With RPBE//rev-vdW-DF2, we obtain for Mo(C6H6)(CO)3 adsorbed on Mo(110) precovered with 9.1 NH per nm² (1.75 nm² cell) (remark: the same calculation in rev-vdW-DF2 missed its lab check on clean surfaces; the layer rearranges into a lower form than its reference; it may split as it lands) a change in adsorption energy relative to the clean surface (positive = weaker binding) of 2.05 eV.